Relaxed structures from a DFT study of Ni(PF3)4 adsorbed on Al/Ni-terminated NiAl(110) precovered with 7.3 CH3 per nm²

They can include metastable forms and reference structures, such as a clean host or a free molecule. Learned potentials proposed many of the starting structures, and made any amorphous part.

A slab (Al56C12F12H36Ni57P4), relaxed in rev-vdW-DF2 with the first 56 atoms held:
177
Lattice="14.112 0 0 -4.704 11.6418 0 0 0 27.5" pbc="T T F"
Ni 0 0 6
Ni 7.056 0 6
Al 4.704 0.832 6
Al 11.76 0.832 6
Ni 2.352 1.663 6
Ni 9.408 1.663 6
Al 0 2.495 6
Al 7.056 2.495 6
Ni 4.704 3.326 6
Ni 11.76 3.326 6
Al 2.352 4.158 6
Al 9.408 4.158 6
Ni 0 4.989 6
Ni 7.056 4.989 6
Al -2.352 5.821 6
Al 4.704 5.821 6
Ni 2.352 6.652 6
Ni 9.408 6.652 6
Al 0 7.484 6
Al 7.056 7.484 6
Ni -2.352 8.316 6
Ni 4.704 8.316 6
Al 2.352 9.147 6
Al 9.408 9.147 6
Ni 0 9.979 6
Ni 7.056 9.979 6
Al -2.352 10.81 6
Al 4.704 10.81 6
Ni 3.528 0 8.037
Ni 10.584 0 8.037
Al 1.176 0.832 8.037
Al 8.232 0.832 8.037
Ni 5.88 1.663 8.037
Ni 12.936 1.663 8.037
Al 3.528 2.495 8.037
Al 10.584 2.495 8.037
Ni 1.176 3.326 8.037
Ni 8.232 3.326 8.037
Al -1.176 4.158 8.037
Al 5.88 4.158 8.037
Ni 3.528 4.989 8.037
Ni 10.584 4.989 8.037
Al 1.176 5.821 8.037
Al 8.232 5.821 8.037
Ni -1.176 6.652 8.037
Ni 5.88 6.652 8.037
Al 3.528 7.484 8.037
Al 10.584 7.484 8.037
Ni 1.176 8.316 8.037
Ni 8.232 8.316 8.037
Al -1.176 9.147 8.037
Al 5.88 9.147 8.037
Ni -3.528 9.979 8.037
Ni 3.528 9.979 8.037
Al 1.176 10.81 8.037
Al 8.232 10.81 8.037
Al 4.694 0.786 10.011
Al 11.752 0.786 10.011
Al 2.373 4.132 9.971
Al 9.429 4.131 9.97
Al 0.037 7.461 9.986
Al 7.091 7.459 9.986
Ni 0.018 9.946 10.026
Ni 7.075 9.945 10.025
Al -2.338 10.79 10.024
Al 4.717 10.789 10.024
Ni 0.052 0.003 10.087
Ni 7.105 0.001 10.086
Ni 2.333 1.622 10.127
Ni 9.39 1.622 10.125
Al 0.009 2.484 10.108
Al 7.064 2.482 10.108
Ni 4.717 3.311 10.085
Ni 11.774 3.311 10.085
Ni 0.003 4.954 10.106
Ni 7.058 4.951 10.105
Al -2.328 5.791 10.129
Al 4.728 5.79 10.127
Ni 2.416 6.649 10.127
Ni 9.471 6.648 10.127
Ni -2.346 8.262 10.119
Ni 4.708 8.26 10.119
Al 2.384 9.131 10.083
Al 9.442 9.132 10.083
Ni 5.777 1.559 11.909
Ni 12.835 1.561 11.909
Ni 1.289 3.423 11.942
Ni 8.344 3.42 11.94
Ni 3.43 4.898 11.955
Ni 10.483 4.895 11.954
Al 1.178 5.856 12.034
Al 8.23 5.852 12.033
Ni -1.069 6.742 11.952
Ni 5.983 6.738 11.954
Ni 1.141 8.32 11.978
Ni 8.2 8.318 11.971
Al -1.155 9.18 12.034
Al 5.902 9.178 12.032
Ni -3.474 10.007 11.974
Ni 3.58 10 11.971
Ni -1.175 11.627 11.998
Ni 5.884 11.624 11.995
Al 3.549 2.424 12.103
Al 10.606 2.422 12.102
Al 1.206 10.767 12.087
Al 8.264 10.768 12.083
Al 1.099 0.886 12.336
Al 8.158 0.88 12.322
Al -1.16 4.115 12.287
Al 5.895 4.112 12.291
Al 3.568 7.44 12.35
Al 10.623 7.438 12.343
C 2.684 3.667 13.678
C 9.739 3.664 13.677
C 0.363 6.967 13.682
C 7.41 6.955 13.677
C -1.901 10.223 13.706
C 5.173 10.226 13.708
H 1.639 3.614 14.041
H 8.694 3.607 14.04
H 3.107 4.625 14.04
H 10.16 4.622 14.042
H -0.694 6.903 14.013
H 6.351 6.906 14.01
H 0.754 7.945 14.035
H 7.812 7.933 14.017
H -2.96 10.172 14.032
H 4.118 10.17 14.04
H -1.51 11.208 14.037
H 5.565 11.213 14.033
C 7.872 1.009 14.34
H 3.221 2.885 14.256
H 10.278 2.882 14.251
C -1.193 4.134 14.331
C 5.862 4.12 14.336
H 0.897 6.208 14.288
H 7.936 6.197 14.292
H -1.367 9.474 14.323
H 5.72 9.477 14.317
C 0.83 1.019 14.36
C 3.561 7.426 14.399
C 10.623 7.405 14.392
H 0.149 1.841 14.619
H 7.189 1.83 14.597
H 0.383 0.088 14.74
H 7.426 0.079 14.725
H 5.443 3.176 14.718
H 12.513 3.186 14.711
H 5.245 4.947 14.72
H -1.82 4.954 14.713
H 6.867 4.225 14.771
H -0.188 4.253 14.765
H 3.114 6.51 14.816
H 10.115 6.519 14.803
H -2.472 7.415 14.814
H 4.577 7.5 14.819
H 2.982 8.281 14.783
H 10.099 8.294 14.773
H 1.781 1.182 14.892
H 8.821 1.179 14.873
F 8.18 9.844 15.561
F 11.418 1.135 15.755
F 3.698 10.292 16.932
F 7.92 8.025 17.082
P 8.033 9.599 17.12
P 11.277 0.998 17.325
F 10.01 1.92 17.511
F 9.561 9.705 17.498
F 12.379 2.048 17.737
F 4.669 8.257 17.711
P 4.736 9.803 18.015
Ni 6.614 10.723 18.162
F 3.773 9.827 19.266
P 7.163 10.85 20.18
F 8.521 11.556 20.561
F 7.36 9.523 21.011
F 6.222 11.609 21.192

A slab (Al56C12F12H36Ni57P4), relaxed in rev-vdW-DF2 with the first 56 atoms held:
177
Lattice="14.112 0 0 -4.704 11.6418 0 0 0 27.5" pbc="T T F"
Ni 0 0 6
Ni 7.056 0 6
Al 4.704 0.832 6
Al 11.76 0.832 6
Ni 2.352 1.663 6
Ni 9.408 1.663 6
Al 0 2.495 6
Al 7.056 2.495 6
Ni 4.704 3.326 6
Ni 11.76 3.326 6
Al 2.352 4.158 6
Al 9.408 4.158 6
Ni 0 4.989 6
Ni 7.056 4.989 6
Al -2.352 5.821 6
Al 4.704 5.821 6
Ni 2.352 6.652 6
Ni 9.408 6.652 6
Al 0 7.484 6
Al 7.056 7.484 6
Ni -2.352 8.316 6
Ni 4.704 8.316 6
Al 2.352 9.147 6
Al 9.408 9.147 6
Ni 0 9.979 6
Ni 7.056 9.979 6
Al -2.352 10.81 6
Al 4.704 10.81 6
Ni 3.528 0 8.037
Ni 10.584 0 8.037
Al 1.176 0.832 8.037
Al 8.232 0.832 8.037
Ni 5.88 1.663 8.037
Ni 12.936 1.663 8.037
Al 3.528 2.495 8.037
Al 10.584 2.495 8.037
Ni 1.176 3.326 8.037
Ni 8.232 3.326 8.037
Al -1.176 4.158 8.037
Al 5.88 4.158 8.037
Ni 3.528 4.989 8.037
Ni 10.584 4.989 8.037
Al 1.176 5.821 8.037
Al 8.232 5.821 8.037
Ni -1.176 6.652 8.037
Ni 5.88 6.652 8.037
Al 3.528 7.484 8.037
Al 10.584 7.484 8.037
Ni 1.176 8.316 8.037
Ni 8.232 8.316 8.037
Al -1.176 9.147 8.037
Al 5.88 9.147 8.037
Ni -3.528 9.979 8.037
Ni 3.528 9.979 8.037
Al 1.176 10.81 8.037
Al 8.232 10.81 8.037
Al 4.693 0.794 10.022
Al 11.779 0.793 10.048
Al 2.383 4.144 9.972
Al 9.441 4.11 9.975
Al 7.084 7.45 9.991
Al 0.037 7.459 9.983
Al 2.348 9.116 10.022
Ni 7.041 9.918 10.04
Ni 0.001 9.956 10.026
Al -2.337 10.789 10.015
Ni -4.651 11.637 10.047
Ni 7.082 0.004 10.053
Ni 2.356 1.644 10.097
Ni 9.406 1.611 10.13
Al 0.012 2.48 10.099
Al 7.074 2.474 10.104
Ni 4.723 3.315 10.097
Ni 11.804 3.3 10.134
Ni 0.005 4.948 10.121
Ni 7.062 4.937 10.106
Al -2.322 5.784 10.142
Al 4.739 5.797 10.137
Ni 9.472 6.62 10.117
Ni 2.429 6.653 10.125
Ni -2.34 8.257 10.126
Ni 4.717 8.269 10.149
Al 9.443 9.106 10.055
Al 4.717 10.791 10.061
Ni 5.802 1.569 11.915
Ni 1.299 3.443 11.931
Ni 8.343 3.378 11.946
Ni 8.223 8.283 11.941
Ni 3.446 9.921 11.878
Ni 12.92 1.556 12.014
Ni 3.45 4.911 11.966
Ni 10.477 4.87 11.96
Al 8.232 5.825 12.037
Al 1.193 5.871 12.033
Ni 5.995 6.744 11.977
Ni -1.047 6.773 11.96
Ni 1.147 8.34 11.972
Al -1.16 9.199 12.049
Ni -3.482 9.974 11.95
Al 8.289 10.715 11.981
Ni -1.213 11.64 12.021
Ni 5.934 11.609 12.017
Al 3.555 2.428 12.113
Al 10.632 2.403 12.102
Al 1.169 10.787 12.084
Al 1.141 0.86 12.154
Al 5.867 9.197 12.153
Al 8.194 0.804 12.305
Al 5.906 4.109 12.306
Al -1.158 4.153 12.313
Al 10.626 7.42 12.344
Al 3.575 7.45 12.394
C 2.666 3.641 13.695
C 9.738 3.614 13.683
C 7.42 6.939 13.685
C 0.385 6.999 13.673
C -1.962 10.278 13.721
C 0.124 1.111 13.94
C 5.812 10.262 13.935
H 13.175 1.485 13.963
H 8.687 3.534 14.03
H 1.609 3.618 14.027
H -0.667 6.942 14.019
H 6.367 6.9 14.037
H 7.836 7.912 14.019
H 0.787 7.972 14.029
H -3.03 10.19 14.014
H 5.901 11.378 13.998
H 3.094 4.594 14.065
H 10.138 4.573 14.068
H -1.61 11.279 14.058
C 7.98 0.799 14.332
H 3.173 2.849 14.288
H 10.279 2.832 14.258
H 0.92 6.235 14.273
H 7.949 6.175 14.289
H -1.418 9.537 14.339
C 5.883 4.06 14.351
C -1.204 4.236 14.357
C 10.627 7.414 14.393
C 3.582 7.479 14.443
H 0.085 0.142 14.461
H 6.669 9.881 14.515
H 4.879 10.018 14.461
H 7.144 1.446 14.638
H 0.676 1.83 14.562
H 5.486 3.096 14.707
H -1.771 5.113 14.703
H 3.057 11.419 14.677
H 8.891 1.141 14.849
H 12.429 3.341 14.781
H 6.889 4.173 14.782
H -0.198 4.299 14.802
H 5.253 4.865 14.76
H 10.223 6.482 14.819
H -2.469 7.533 14.799
H 4.603 7.567 14.843
H 10.016 8.246 14.778
H 3.009 8.349 14.804
H 3.133 6.575 14.884
F 0.902 10.078 15.66
F 4.756 0.648 15.965
F -4.012 10.363 16.647
F -0.56 7.399 16.793
P 0.337 10.992 16.822
F 1.7 0.877 16.863
F 1.718 11.434 17.442
P -2.998 11.119 17.594
F -2.671 7.455 17.905
P -1.264 8.162 17.985
Ni -1.157 10.253 18.089
F -4.013 11.473 18.751
F -0.658 7.314 19.172
P -0.681 10.796 20.058
F 4.141 0.684 20.426
F 0.683 10.309 20.681
F -1.637 10.356 21.232

A slab (Al56C12F12H36Ni57P4), relaxed in rev-vdW-DF2 with the first 56 atoms held:
177
Lattice="14.112 0 0 -4.704 11.6418 0 0 0 27.5" pbc="T T F"
Ni 0 0 6
Ni 7.056 0 6
Al 4.704 0.832 6
Al 11.76 0.832 6
Ni 2.352 1.663 6
Ni 9.408 1.663 6
Al 0 2.495 6
Al 7.056 2.495 6
Ni 4.704 3.326 6
Ni 11.76 3.326 6
Al 2.352 4.158 6
Al 9.408 4.158 6
Ni 0 4.989 6
Ni 7.056 4.989 6
Al -2.352 5.821 6
Al 4.704 5.821 6
Ni 2.352 6.652 6
Ni 9.408 6.652 6
Al 0 7.484 6
Al 7.056 7.484 6
Ni -2.352 8.316 6
Ni 4.704 8.316 6
Al 2.352 9.147 6
Al 9.408 9.147 6
Ni 0 9.979 6
Ni 7.056 9.979 6
Al -2.352 10.81 6
Al 4.704 10.81 6
Ni 3.528 0 8.037
Ni 10.584 0 8.037
Al 1.176 0.832 8.037
Al 8.232 0.832 8.037
Ni 5.88 1.663 8.037
Ni 12.936 1.663 8.037
Al 3.528 2.495 8.037
Al 10.584 2.495 8.037
Ni 1.176 3.326 8.037
Ni 8.232 3.326 8.037
Al -1.176 4.158 8.037
Al 5.88 4.158 8.037
Ni 3.528 4.989 8.037
Ni 10.584 4.989 8.037
Al 1.176 5.821 8.037
Al 8.232 5.821 8.037
Ni -1.176 6.652 8.037
Ni 5.88 6.652 8.037
Al 3.528 7.484 8.037
Al 10.584 7.484 8.037
Ni 1.176 8.316 8.037
Ni 8.232 8.316 8.037
Al -1.176 9.147 8.037
Al 5.88 9.147 8.037
Ni -3.528 9.979 8.037
Ni 3.528 9.979 8.037
Al 1.176 10.81 8.037
Al 8.232 10.81 8.037
Al 4.695 0.787 10.011
Al 11.749 0.785 10.01
Al 2.375 4.134 9.971
Al 9.428 4.13 9.97
Al 0.037 7.462 9.986
Al 7.091 7.459 9.987
Ni 0.018 9.947 10.026
Ni 7.074 9.943 10.026
Al -2.339 10.79 10.024
Al 4.717 10.789 10.024
Ni 0.05 0.001 10.084
Ni 7.105 0.002 10.086
Ni 2.335 1.624 10.123
Ni 9.387 1.62 10.126
Al 0.009 2.485 10.107
Al 7.064 2.483 10.108
Ni 4.717 3.312 10.086
Ni 11.772 3.311 10.084
Ni 0.005 4.955 10.106
Ni 7.058 4.952 10.107
Al -2.328 5.791 10.129
Al 4.728 5.791 10.128
Ni 9.47 6.647 10.127
Ni 2.416 6.651 10.127
Ni -2.346 8.262 10.12
Ni 4.708 8.261 10.12
Al 2.384 9.132 10.083
Al 9.44 9.13 10.084
Ni 5.778 1.561 11.91
Ni 12.832 1.559 11.905
Ni 1.292 3.425 11.94
Ni 8.342 3.421 11.942
Ni 3.432 4.899 11.956
Ni 10.48 4.893 11.952
Al 1.178 5.857 12.035
Al 8.23 5.854 12.037
Ni -1.066 6.745 11.953
Ni 5.982 6.738 11.956
Ni 1.142 8.321 11.977
Ni 8.196 8.317 11.977
Al -1.154 9.181 12.035
Al 5.901 9.178 12.036
Ni -3.475 10.003 11.973
Ni 3.579 10 11.971
Ni -1.174 11.628 11.997
Ni 5.88 11.624 11.997
Al 3.549 2.424 12.103
Al 10.604 2.421 12.1
Al 1.206 10.768 12.087
Al 8.262 10.766 12.083
Al 1.101 0.885 12.308
Al 8.156 0.88 12.329
Al -1.161 4.118 12.275
Al 5.895 4.113 12.293
Al 10.625 7.437 12.341
Al 3.567 7.441 12.353
C 2.679 3.658 13.683
C 9.738 3.655 13.677
C 0.356 6.963 13.683
C 7.414 6.965 13.685
C -1.9 10.23 13.702
C 5.182 10.232 13.709
H 1.633 3.608 14.044
H 8.692 3.598 14.039
H 3.103 4.614 14.048
H 10.159 4.611 14.046
H -0.702 6.897 14.014
H 6.356 6.901 14.014
H 0.747 7.94 14.039
H 7.803 7.945 14.038
H -2.959 10.172 14.028
H 4.128 10.169 14.046
H -1.514 11.218 14.033
H 5.564 11.225 14.027
H 10.274 2.87 14.25
C 0.806 1.014 14.328
C 7.875 1.002 14.35
H 3.212 2.873 14.261
C -1.193 4.127 14.316
C 5.859 4.118 14.338
H 0.889 6.202 14.288
H 7.948 6.207 14.293
H -1.362 9.487 14.325
H 5.737 9.498 14.327
C 3.558 7.425 14.402
C 10.621 7.401 14.388
H 7.188 1.818 14.61
H 0.153 1.859 14.585
H 0.314 0.094 14.676
H 7.431 0.068 14.73
H 5.443 3.173 14.719
H 12.515 3.173 14.684
H -1.827 4.938 14.707
H 5.24 4.944 14.722
H -0.191 4.248 14.754
H 6.864 4.226 14.773
H 3.118 6.505 14.817
H 10.201 6.47 14.799
H -2.482 7.51 14.813
H 4.572 7.511 14.822
H 10.011 8.234 14.768
H 2.969 8.275 14.784
H 1.759 1.128 14.87
H 8.823 1.169 14.885
F 11.475 1.078 15.768
F 8.398 9.89 16.064
F -3.467 10.05 16.86
F 0.798 3.185 17.111
P 11.703 1.32 17.317
F 11.399 2.868 17.343
P 9.181 10.356 17.363
F 2.322 1.391 17.508
F 10.294 0.812 17.818
P 0.924 1.907 18.028
Ni 13.431 0.567 18.224
F 8.967 9.042 18.214
F 1.438 2.635 19.334
P 13.051 0.288 20.268
F 7.15 11.002 20.706
F 12.71 1.538 21.169
F 9.467 11.297 21.181

A slab (Al56C12F12H36Ni57P4), relaxed in rev-vdW-DF2 with the first 56 atoms held:
177
Lattice="14.112 0 0 -4.704 11.6418 0 0 0 27.5" pbc="T T F"
Ni 0 0 6
Ni 7.056 0 6
Al 4.704 0.832 6
Al 11.76 0.832 6
Ni 2.352 1.663 6
Ni 9.408 1.663 6
Al 0 2.495 6
Al 7.056 2.495 6
Ni 4.704 3.326 6
Ni 11.76 3.326 6
Al 2.352 4.158 6
Al 9.408 4.158 6
Ni 0 4.989 6
Ni 7.056 4.989 6
Al -2.352 5.821 6
Al 4.704 5.821 6
Ni 2.352 6.652 6
Ni 9.408 6.652 6
Al 0 7.484 6
Al 7.056 7.484 6
Ni -2.352 8.316 6
Ni 4.704 8.316 6
Al 2.352 9.147 6
Al 9.408 9.147 6
Ni 0 9.979 6
Ni 7.056 9.979 6
Al -2.352 10.81 6
Al 4.704 10.81 6
Ni 3.528 0 8.037
Ni 10.584 0 8.037
Al 1.176 0.832 8.037
Al 8.232 0.832 8.037
Ni 5.88 1.663 8.037
Ni 12.936 1.663 8.037
Al 3.528 2.495 8.037
Al 10.584 2.495 8.037
Ni 1.176 3.326 8.037
Ni 8.232 3.326 8.037
Al -1.176 4.158 8.037
Al 5.88 4.158 8.037
Ni 3.528 4.989 8.037
Ni 10.584 4.989 8.037
Al 1.176 5.821 8.037
Al 8.232 5.821 8.037
Ni -1.176 6.652 8.037
Ni 5.88 6.652 8.037
Al 3.528 7.484 8.037
Al 10.584 7.484 8.037
Ni 1.176 8.316 8.037
Ni 8.232 8.316 8.037
Al -1.176 9.147 8.037
Al 5.88 9.147 8.037
Ni -3.528 9.979 8.037
Ni 3.528 9.979 8.037
Al 1.176 10.81 8.037
Al 8.232 10.81 8.037
Al 4.695 0.787 10.011
Al 11.749 0.785 10.01
Al 2.374 4.134 9.971
Al 9.427 4.131 9.97
Al 0.037 7.462 9.986
Al 7.091 7.459 9.987
Ni 0.018 9.947 10.026
Ni 7.073 9.944 10.026
Al -2.339 10.79 10.024
Al 4.716 10.789 10.024
Ni 0.049 0.002 10.084
Ni 7.105 0.002 10.086
Ni 2.335 1.625 10.123
Ni 9.387 1.621 10.126
Al 0.009 2.485 10.107
Al 7.064 2.483 10.108
Ni 4.717 3.312 10.086
Ni 11.772 3.312 10.084
Ni 0.004 4.955 10.106
Ni 7.058 4.953 10.107
Al -2.328 5.791 10.129
Al 4.728 5.791 10.128
Ni 9.47 6.647 10.127
Ni 2.416 6.651 10.127
Ni -2.346 8.262 10.12
Ni 4.708 8.261 10.12
Al 2.383 9.132 10.083
Al 9.44 9.13 10.084
Ni 5.778 1.561 11.91
Ni 12.832 1.56 11.905
Ni 1.292 3.425 11.94
Ni 8.341 3.421 11.942
Ni 3.432 4.899 11.956
Ni 10.48 4.893 11.952
Al 1.178 5.857 12.035
Al 8.23 5.855 12.037
Ni -1.066 6.745 11.953
Ni 5.982 6.738 11.956
Ni 1.142 8.322 11.977
Ni 8.196 8.317 11.976
Al -1.154 9.182 12.035
Al 5.901 9.178 12.036
Ni -3.475 10.003 11.973
Ni 3.579 10 11.971
Ni -1.175 11.629 11.997
Ni 5.88 11.624 11.996
Al 3.549 2.424 12.104
Al 10.604 2.421 12.1
Al 1.206 10.768 12.087
Al 8.262 10.766 12.082
Al 1.101 0.885 12.308
Al 8.156 0.88 12.329
Al -1.161 4.118 12.276
Al 5.894 4.113 12.293
Al 10.624 7.438 12.341
Al 3.567 7.441 12.353
C 2.677 3.658 13.683
C 9.737 3.656 13.677
C 0.355 6.963 13.683
C 7.414 6.966 13.685
C -1.9 10.23 13.703
C 5.181 10.232 13.708
H 1.631 3.608 14.044
H 8.691 3.599 14.039
H 3.101 4.614 14.049
H 10.158 4.611 14.046
H -0.703 6.898 14.014
H 6.355 6.902 14.014
H 0.746 7.94 14.039
H 7.803 7.945 14.038
H -2.958 10.171 14.029
H 4.127 10.169 14.045
H -1.515 11.218 14.034
H 5.562 11.225 14.026
H 10.273 2.87 14.249
C 0.803 1.013 14.328
C 7.874 1.003 14.35
H 3.211 2.873 14.261
C -1.195 4.128 14.317
C 5.858 4.119 14.338
H 0.889 6.202 14.288
H 7.947 6.208 14.294
H -1.361 9.487 14.326
H 5.736 9.498 14.327
C 3.557 7.426 14.402
C 10.621 7.401 14.387
H 7.186 1.818 14.609
H 0.145 1.855 14.583
H 0.315 0.091 14.676
H 7.432 0.069 14.731
H 5.441 3.174 14.719
H 12.513 3.175 14.687
H -1.828 4.94 14.707
H 5.239 4.945 14.721
H -0.193 4.249 14.755
H 6.863 4.227 14.773
H 3.117 6.506 14.818
H 10.2 6.47 14.798
H -2.482 7.51 14.813
H 4.571 7.512 14.823
H 10.011 8.234 14.766
H 2.969 8.276 14.784
H 1.754 1.132 14.872
H 8.822 1.172 14.885
F 11.459 1.071 15.744
F 8.365 9.878 16.037
F -3.51 10.02 16.865
F 0.757 3.156 17.125
P 11.661 1.293 17.3
F 11.347 2.839 17.342
P 9.133 10.329 17.35
F 2.277 1.36 17.527
F 10.248 0.769 17.772
P 0.875 1.875 18.039
Ni 13.38 0.535 18.218
F 8.899 9.009 18.187
F 1.38 2.599 19.351
P 12.987 0.248 20.258
F 7.068 10.979 20.684
F 12.662 1.497 21.167
F 9.388 11.231 21.171
